Computed values

magnesium imide (MgNH) (space group P6/m, hexagonal), (11$\bar{2}$0) slab, outermost layer 2 H, subsurface MgNH / r²SCAN / energy of occupied surface states above the valence band maximum 0.87 eV / mean of the two principal surface stresses (tension positive) -0.3 N/m
Ba2CoRuO6 (space group C2/m), (110) surface, ending in half a plane of Co over Ba / r2SCAN+U / energy of occupied surface states above the valence band maximum 0.21 eV / mean of the two principal surface stresses (tension positive) 0.1 N/m
SrBiSe$_{2}$F (0 0 1) (space group P4/nmm, tetragonal), outermost layer Se, subsurface Bi / r2SCAN+rVV10 / energy of occupied surface states above the valence band maximum 0.24 eV / mean of the two principal surface stresses (tension positive) 0.4 N/m
Ruddlesden-Popper Sr2SnO4 (space group I4/mmm), (110) surface, ending in half a plane of O over Sr2SnO2 / r²SCAN / energy of occupied surface states above the valence band maximum 0.20 eV / depth of empty surface states below the conduction band minimum 0.58 eV / mean of the two principal surface stresses (tension positive) 0.9 N/m
calcium magnesium orthosilicate olivine (1 0 0), outermost layer Ca, subsurface 2 O / r²SCAN / energy of occupied surface states above the valence band maximum 0.25 eV / mean of the two principal surface stresses (tension positive) -0.9 N/m
Ho2O2S (space group P-3m1), (01-11) surface, ending in O over Ho / r²SCAN (remark: 4f levels left out) / energy of occupied surface states above the valence band maximum 0.24 eV / mean of the two principal surface stresses (tension positive) 1.9 N/m
AgHfF$_{5}$ (0 1 0) (space group Immm, orthorhombic), outermost layer F, subsurface AgHfF$_{3}$ / r²SCAN / energy of occupied surface states above the valence band maximum 0.12 eV / depth of empty surface states below the conduction band minimum 0.23 eV / mean of the two principal surface stresses (tension positive) 0.4 N/m
CaFe2O4 (space group Pnma), (101) surface, ending in O (out of FeO) over O, Fe (out of FeO) and Ca / r2SCAN+U / energy of occupied surface states above the valence band maximum 1.13 eV / depth of empty surface states below the conduction band minimum 0.22 eV / mean of the two principal surface stresses (tension positive) 1.0 N/m
Na3MgHP2O8 (space group P-1), (001) surface, ending in half a plane of NaH over O / r²SCAN / energy of occupied surface states above the valence band maximum 0.26 eV / depth of empty surface states below the conduction band minimum 0.69 eV / mean of the two principal surface stresses (tension positive) 0.8 N/m
clinoenstatite (magnesium metasilicate), (1 1 0) slab, outermost layer 2 O, subsurface 2 Mg / r²SCAN / energy of occupied surface states above the valence band maximum 0.68 eV / mean of the two principal surface stresses (tension positive) 1.2 N/m
Sr2CaWO6 (space group P21/c), (10-1) surface, ending in O over O and O / r²SCAN / energy of occupied surface states above the valence band maximum 1.12 eV / mean of the two principal surface stresses (tension positive) 1.3 N/m
BaAl$_{2}$O(BO$_{3}$)$_{2}$ (0001) (space group R32, rhombohedral), outermost layer a half-occupied layer of Ba, subsurface O$_{3}$B / r²SCAN / energy of occupied surface states above the valence band maximum 0.35 eV / mean of the two principal surface stresses (tension positive) -1.6 N/m
cobalt arsenic sulfide (CoAsS) (space group Pca2$_{1}$, orthorhombic), (1 0 0) slab, outermost layer AsS, subsurface 2 Co / r²SCAN / energy of occupied surface states above the valence band maximum 0.49 eV / depth of empty surface states below the conduction band minimum 0.29 eV / mean of the two principal surface stresses (tension positive) -0.3 N/m
Mn$_{4}$B$_{2}$S$_{6}$O$_{25}$ (0001) (space group P$\bar{3}$, trigonal), outermost layer Mn, subsurface 3 O / r2SCAN+U / energy of occupied surface states above the valence band maximum 0.19 eV / depth of empty surface states below the conduction band minimum 1.60 eV / mean of the two principal surface stresses (tension positive) -0.4 N/m
C$_{11}$H$_{18}$CdO$_{10}$ (1 0 0) (space group P$\bar{1}$, triclinic), outermost layer O, subsurface H (out of CH$_{2}$O), O, CH (out of CH$_{2}$O), HO (out of CH$_{2}$O), CHO (out of CH$_{2}$O) and H / r2SCAN+rVV10 / energy of occupied surface states above the valence band maximum 0.12 eV / mean of the two principal surface stresses (tension positive) 0.3 N/m
Sr$_{2}$CaTeO$_{6}$ (1 0 $\bar{1}$) (space group P2$_{1}$/c, monoclinic), outermost layer O, subsurface O and O / r²SCAN / energy of occupied surface states above the valence band maximum 1.25 eV / depth of empty surface states below the conduction band minimum 1.33 eV / mean of the two principal surface stresses (tension positive) 0.8 N/m
Ba$_{2}$Mg(BO$_{3}$)$_{2}$ (01$\bar{1}$8) (space group R$\bar{3}$m, rhombohedral), outermost layer 2 O, subsurface B / r²SCAN / energy of occupied surface states above the valence band maximum 0.43 eV / depth of empty surface states below the conduction band minimum 1.78 eV / mean of the two principal surface stresses (tension positive) 0.2 N/m
CoSnF6 (space group R-3), (10-14) surface, ending in half a plane of F over half a plane of F and CoSnF2 / r2SCAN+U / energy of occupied surface states above the valence band maximum 0.14 eV / mean of the two principal surface stresses (tension positive) 0.5 N/m
MgZn$_{3}$O$_{4}$ (0 1 0) (space group Pmn2$_{1}$, orthorhombic), outermost layer Zn$_{2}$O$_{2}$, subsurface MgZnO$_{2}$ / r²SCAN / energy of occupied surface states above the valence band maximum 0.30 eV / mean of the two principal surface stresses (tension positive) -1.5 N/m
BaCuTe$_{2}$O$_{7}$ (0 1 0) (space group Ama2, orthorhombic), outermost layer Ba, subsurface 2 O / r²SCAN / energy of occupied surface states above the valence band maximum 0.15 eV / mean of the two principal surface stresses (tension positive) -0.9 N/m
In$_{3}$AlO$_{6}$ (21$\bar{3}$4) (space group R$\bar{3}$, rhombohedral), outermost layer In$_{2}$O$_{3}$, subsurface In$_{2}$Al$_{2}$O$_{6}$ / r²SCAN / energy of occupied surface states above the valence band maximum 0.90 eV / depth of empty surface states below the conduction band minimum 0.35 eV / mean of the two principal surface stresses (tension positive) 1.1 N/m
BaDyCuTe$_{3}$ (0 1 1) (space group Cmcm, orthorhombic), outermost layer Cu, subsurface Te / r2SCAN+rVV10 (remark: 4f levels left out) / energy of occupied surface states above the valence band maximum 0.21 eV / mean of the two principal surface stresses (tension positive) 0.8 N/m
Ti2O(PO4)2 (space group P-1), (010) surface, ending in half a plane of O over P / r²SCAN / energy of occupied surface states above the valence band maximum 1.08 eV / mean of the two principal surface stresses (tension positive) 0.6 N/m
Sr$_{2}$Zr$_{7}$O$_{16}$ (01$\bar{1}$2) (space group R$\bar{3}$, rhombohedral), outermost layer a half-occupied layer of ZrO$_{2}$, subsurface O / r²SCAN / energy of occupied surface states above the valence band maximum 0.29 eV / depth of empty surface states below the conduction band minimum 0.17 eV / mean of the two principal surface stresses (tension positive) 0.6 N/m
chalcopyrite silver aluminum disulfide (1 0 2), outermost layer S, subsurface Ag$_{2}$Al$_{2}$S$_{2}$ / r²SCAN / energy of occupied surface states above the valence band maximum 0.62 eV / mean of the two principal surface stresses (tension positive) 0.3 N/m
Ge(TeO3)2 (space group P21/c), (001) surface, ending in O over Te / r²SCAN / energy of occupied surface states above the valence band maximum 0.74 eV / mean of the two principal surface stresses (tension positive) 0.3 N/m
SrGa2O4 (space group P21/c), (001) surface, ending in 3 O over O / r²SCAN / energy of occupied surface states above the valence band maximum 0.98 eV / depth of empty surface states below the conduction band minimum 0.17 eV / mean of the two principal surface stresses (tension positive) -1.3 N/m
ZrF4 (space group P21/c), (001) surface, ending in F over F and Zr / r²SCAN / energy of occupied surface states above the valence band maximum 0.94 eV / mean of the two principal surface stresses (tension positive) 1.3 N/m
La2NbO5 (space group I4/m), (101) surface, ending in O over La / r²SCAN / energy of occupied surface states above the valence band maximum 0.90 eV / mean of the two principal surface stresses (tension positive) 1.9 N/m
sillimanite (Al2SiO5) (space group Pnma), (210) surface, ending in half a plane of AlO over half a plane of O, half a plane of O, half a plane of SiO2, half a plane of Al, half a plane of SiO2, half a plane of O, half a plane of O, AlO, Al, half a plane of AlO and O / r²SCAN / energy of occupied surface states above the valence band maximum 0.46 eV / depth of empty surface states below the conduction band minimum 0.68 eV / mean of the two principal surface stresses (tension positive) 0.9 N/m
RbGaCr$_{2}$O$_{8}$ (1 1 $\bar{2}$) (space group C2/m, monoclinic), outermost layer O, subsurface O and 2 O / r²SCAN / energy of occupied surface states above the valence band maximum 0.36 eV / mean of the two principal surface stresses (tension positive) 0.3 N/m
cadmium selenide (CdSe) (space group P6$_{3}$mc, hexagonal), (10$\bar{1}$0) slab, outermost layer CdSe, subsurface Cd$_{2}$Se$_{2}$ / r2SCAN+rVV10 / energy of occupied surface states above the valence band maximum 0.32 eV / mean of the two principal surface stresses (tension positive) 0.0 N/m